Task: estimate the r2SCAN meta-GGA result for cubic LiSi8 (P-43m, No. 215).
Answer: maximum phonon frequency ω_max at the Gamma point (no NAC) 519 cm^-1, lowest optical phonon frequency 143 cm^-1 and rms vibrational wavenumber 341 cm^-1

Task: estimate the r2SCAN+rVV10 result for hexagonal ScBr3 (P63/mcm, No. 193).
Answer: maximum phonon frequency ω_max at the Gamma point (no NAC) 359 cm^-1, wavenumber of the most intense Raman band in the 120–400 cm⁻¹ region 191 cm^-1, absolute Raman efficiency of the dominant line in the 120–400 cm⁻¹ window 382.0 10⁻⁹ per cm and steradian, Raman efficiency summed over all non-longitudinal modes between 120 and 400 cm⁻¹ 537.7 10⁻⁹ per cm and steradian and area of the dominant Raman band in the 120–400 cm⁻¹ window normalised to the whole-spectrum area 54 %

Q: What does r2SCAN meta-GGA give for tetragonal Lu2YCu (P4/mmm, No. 123)?
A: The maximum phonon frequency ω_max at the Gamma point (no NAC) is 130 cm^-1, the lowest optical phonon frequency is 67 cm^-1 and the vibrational frequency of yttrium moving in phase with its own copies is 84 cm^-1.